Simulation summary

aqueous [Ir(SO4)(H2O)5]⁺, octahedral, singlet, ligand bound by 1 sulfuryl O; ligand, in any protonation state: sulfate by B3LYP-D4/C-PCM with 12 explicit outer waters => mean bond length from Ir to the ligand's sulfuryl O 2.043 Å, mean bond length from Ir to water 2.069 Å, number of hydrogen bonds donated to the outer waters 8, number of hydrogen bonds accepted from the outer waters 4
the reaction AlH(CH3)2* → AlH(CH3)* + CH3* on Al/Ni-terminated NiAl(110) precovered with 3.2 PF3 per nm², 0.94 nm² cell by harmonic transition-state theory on optB88-vdW//rev-vdW-DF2 (remark: the same calculation in rev-vdW-DF2 missed its lab check on clean surfaces' barriers) => log10 of the forward rate constant in s⁻¹ (200 °C) 8.5, log10 of the forward rate constant in s⁻¹ (300 °C) 9.2, log10 of the forward rate constant in s⁻¹ (400 °C) 9.7, log10 of the backward rate constant in s⁻¹ (300 °C, per site at unit coverages) 8.4, log10 of the reaction probability per collision from the gas (300 °C, if the layer doesn't block it) 0.0
pristine In0.5Ga0.5As (110) facet, Mo atom (bonded to 2 O and 2 Cl, and to As of the surface) of intact adsorbed MoO2Cl2, surface coverage 0.69 nm⁻² by r²SCAN ΔSCF on r²SCAN+rVV10 geometries (remark: its lab check passed, but had no case like this; the alloy is an ordered stand-in; its calibration, in a metal, may not carry over; less sure, as electrons probably drifted into a level that the hole pulls down; functionals disagree widely; less sure for a transition metal in a compound) => core-level Mo 3d5/2 binding energy (from the vacuum level of the adsorbate-free surface, calibrated to one measured line) 235.98 eV
C replacing Si at the Σ = 9 (221)[1-10] symmetrical tilt grain boundary in C1 (fluorite) CoSi2, solute coverage of 0.79 nm⁻² by r²SCAN + Landauer transport (remark: this method missed its lab check on pure metals' clean boundaries; may not be converged) => specific resistance added to the clean boundary's 0.39 fΩ m², specific resistance 2.38 fΩ m², mean electron reflection probability 65.9 %, Landauer conductance per area 0.2773 ×10¹⁵ S/m²
gaseous SI, name: sulfur monoiodide by binary-encounter-Bethe (BEB) theory on G0W0 levels//ωB97X-D3(BJ) (remark: this method missed its lab check) => peak total electron-impact ionization cross section 9.38 Å²
the reaction Si3H8* → SiH3SiH2* + SiH3* on Ni/Si-terminated NiSi(111) precovered with 1.3 iPr-amd per nm², 1.54 nm² cell, iPr-amd: N,N'-diisopropylacetamidinate by r²SCAN+rVV10//rev-vdW-DF2 (remark: the same calculation in rev-vdW-DF2 missed its lab check on clean surfaces' barriers; the layer rearranges into a higher form than its reference, and a lower one may exist) => reverse activation barrier from the separately adsorbed products 1.99 eV, energy of the transition state relative to the gas-phase reactant -0.32 eV
amorphous 2:3:1 indium-gallium-zinc oxide, O atom (bonded to 3 In and 1 Zn; 3.38 Å from the defect) at an O vacancy (charge +2; the missing O was bonded to 3 In; nearest metals In at 2.2 Å, In at 2.4 Å, In at 2.7 Å, Ga at 2.8 Å and Zn at 3.3 Å) by HSE06 on r²SCAN geometries (remark: such values missed their lab check; a learned potential made the glass) => quadrupole coupling C_Q of ¹⁷O -2.35 MHz
4H-carborundum in P6_3mc, carbon-on-silicon antisite next to a carbon-on-silicon antisite, 4H polytype, charge +1, spin 1/2, on the quasi-cubic site of Si and the quasi-cubic site of Si, about C1 symmetry, nucleus: C with 3 C at 1.52 to 1.53 Å, part of the defect, 2.73 Å from the atom with the most spin by HSE06 => isotropic ¹³C hyperfine coupling a 8.66 MHz, axial ¹³C hyperfine coupling b (A∥ = a + 2b) -1.67 MHz, net spin on the atom (in its Voronoi cell) -0.004 electrons, net p spin on the atom (in its PAW sphere) -0.014 electrons
cleavage of the Ge-O bond in GeF3-OSi(OH)3 (a model cluster for Ge silicate) by aqueous HCl, 3 extra explicit H2O, [preassociated etchant] = 1 M, associative mechanism by ωB97M-V/SMD//B3LYP-D4 (remark: this method missed its lab check) => Gibbs energy of the reactant complex relative to the separated reactants (25 °C) 15.4 kJ/mol, Gibbs energy of the first intermediate relative to the separated reactants (adduct, 25 °C) -36.2 kJ/mol, Gibbs energy of the second transition state relative to the separated reactants (Ge-O forms, 25 °C) -19.4 kJ/mol, Gibbs energy of the second intermediate relative to the separated reactants (adduct, 25 °C) -33.8 kJ/mol, Gibbs energy of the third intermediate relative to the separated reactants (adduct, 25 °C) -41.2 kJ/mol, Gibbs energy of the fourth intermediate relative to the separated reactants (adduct, 25 °C) -21.2 kJ/mol
Ni2Al3 in P-3m1, fluorine interstitial, one host Ni atom pushed out of its lattice position by r2SCAN (remark: not checked against measurements; a lower pair with a displaced host atom isn't counted) => formation energy relative to that of F's most stable site (extreme Ni-rich limit, where a native defect costs no energy) 0.00 eV, formation energy relative to that of F's most stable site (extreme Al-rich limit, where a native defect costs no energy) 0.71 eV, formation energy relative to that of F's most stable site (chemical potentials midway between their two extremes) 0.22 eV
GaN:Ca,Zr (16.7 and 16.7 cat%, respectively), layered hexagonal structure with the layers fixed flat, pinned to the wurtzite polymorph's (0001) surface mesh, biaxial in-plane strain of 0%, cation disorder from a single Ga32Ca8Zr8N48 SQS by r2SCAN (remark: not checked against measurements) => lattice constant a 3.363 Å, lattice constant c 5.090 Å
freestanding Hf0.5Zr0.5O2 membrane with (100) faces and 6 cation layers, derived from the monoclinic P21/c polymorph, alternately stacked Hf and Zr planes, 2 F replacing one O at a coverage of 1 substitution(s) per 27 Å² cell on each face by r²SCAN+rVV10 (remark: not checked against measurements; the k-mesh can miss a band edge) => electron affinity (from the bulk band edge, mean of both faces) 4.77 eV
gas-phase reaction SiHCl2I + HI → SiHClI2 + HCl by ωB97M-V//ωB97X-D3(BJ) => reaction enthalpy at 298 K 18.9 kJ/mol, Gibbs energy of reaction at 100 °C and 1 bar 19.7 kJ/mol, Gibbs energy of reaction at 200 °C and 1 bar 20.1 kJ/mol, Gibbs energy of reaction at 300 °C and 1 bar 20.5 kJ/mol, Gibbs energy of reaction at 400 °C and 1 bar 21.0 kJ/mol
SiCH3* + H* → CH4* + Si* on W(110) by optB88-vdW//rev-vdW-DF2 (remark: the same calculation in rev-vdW-DF2 missed its lab check; only an estimate, as no saddle converged) => activation barrier from the separately adsorbed reactants 1.64 eV
wurtzite AlN in P63mc, B on Al's site next to interstitial H, net spin 1 μB at charge 0 and 0 μB at charge -1, in a metastable form at charge -1 by DD-r²SCAN (remark: one charge is never the lowest (negative U)) => transition level above valence band (0/-1) 5.51 eV, transition level below conduction band (0/-1) 1.13 eV
the gas-phase protolysis TaH3Cp2 + CH3C(O)OH → TaH2(CH3C(O)O)Cp2 + H2 by ωB97X-D3(BJ) => Ta-O distance (new bond in the first product) 2.15 Å, Ta-O Mayer bond order (new bond in the first product) 0.76, Hirshfeld charge on the Ta in the first product 0.41 e, H-H distance (new bond in the second product) 0.76 Å, H-H Mayer bond order (new bond in the second product) 1.00
molybdenum monocarbide in P-6m2, iridium diffusion by exchange with a vacancy, substituting for C, as a complex with a vacant C site by PBEsol on r²SCAN geometries (remark: the same calculation in r2SCAN missed its lab check; may not be converged with the cell's size; an upper bound) => activation energy of diffusion at a fixed vacancy concentration 1.92 eV
amorphous In-Ga oxide (In:Ga = 2:1), O atom (neighbours Ga at 1.83 Å (which has 4 O), In at 2.12 Å (6 O), In at 2.18 Å (6 O)), defect-free, quenched sample 1, 1 eV broadening, energy scale calibrated to ZnO's measured peak by r²SCAN with a full core hole (remark: not checked against measurements; a learned potential made the glass) => peak cross-section of the O K-edge absorption (1st of 2 peaks) 0.95 Mb, peak cross-section of the O K-edge absorption (2nd of 2 peaks) 0.96 Mb
pristine monoclinic WO3(001) slab after adding 5.5 HCl per nm² as adsorbate, 1.08 nm² slab cell by HSE06//r²SCAN+rVV10 => highest occupied level of the slab's upper half (relative to vacuum) -8.39 eV, lowest unoccupied level of the slab's upper half (relative to vacuum) -5.98 eV
Si-O hydrolysis step in acidic wet etching of SiO2 (modeled by the Si(OSiH3)F2-OSiH3 cluster) with aqueous H3O⁺, microsolvated by 6 extra waters, 1 mol/L etchant, associative route by ωB97M-V/SMD//B3LYP-D4 (remark: this method missed its lab check; probably too high, as the hydronium must stay beside the bond) => Gibbs energy of the reactant complex relative to the separated reactants (25 °C) 31.1 kJ/mol, Gibbs energy of the first transition state relative to the separated reactants (Si-O forms, 25 °C) 55.5 kJ/mol, Gibbs energy of the first intermediate relative to the separated reactants (adduct, 25 °C) 42.5 kJ/mol, Gibbs energy of the second transition state relative to the separated reactants (H transfer, 25 °C) 47.7 kJ/mol, Gibbs energy of the second intermediate relative to the separated reactants (adduct, 25 °C) 45.4 kJ/mol, Gibbs energy of the third transition state relative to the separated reactants (H transfer, 25 °C) 56.1 kJ/mol
anatase TiO2(001) hydroxylated to 4.7 terminal OH groups/nm², C atom (in CH3O3S; bonded to 3 H and S) of the adsorbed product of the step OH* + MeSO3H → O3SMe* + H2O, surface coverage 0.78 nm⁻² by HSE06 ΔSCF on r²SCAN+rVV10 geometries (remark: not checked against measurements; the real surface's full reconstruction is left out; the product may have lower forms) => core-level C 1s binding-energy shift (relative to C bonded to 3 H and S in gaseous MeSO3H) -0.92 eV
freestanding ZrO2 membrane with (-111) faces and 6 cation layers, derived from the monoclinic P21/c polymorph, bare surfaces, 1 Y_Zr paired with 1 H_i per 44 Å² of cell area, dopants in the cation layer just below the surface by r²SCAN on r²SCAN+rVV10 geometries (remark: not checked against measurements) => solution energy (taking up bixbyite Y2O3 and H2O and giving off monoclinic ZrO2) 0.109 eV per Y, change on doping in the vacuum-level step (face near the dopants minus far face) 0.08 eV
amorphous ZrF4, reaction Zr* + 4 F* + 2 PMe3(g) → Zr vacancy + ZrF4(PMe3)2(g) at a top Zr atom (originally bonded to 6 F), 1.39 nm² cell by RPBE//r²SCAN+rVV10 (remark: not checked against measurements; one site of one small amorphous model) => overall reaction energy per atom removed 0.68 eV
alpha-aluminum(III) oxide in R-3c, aluminum-site lanthanum next to aluminum-site yttrium, charge +1, spin 1/2, about C1 symmetry, nucleus: La with 10 O at 2.15 to 3.01 Å, part of the defect, 4.1 Å from the atom with the most spin by DD-PBE0 on HSE06 geometries (remark: the isotropic part lacks core polarization) => isotropic ¹³⁹La hyperfine coupling a 65.2 MHz, axial ¹³⁹La hyperfine coupling b (A∥ = a + 2b) 50.3 MHz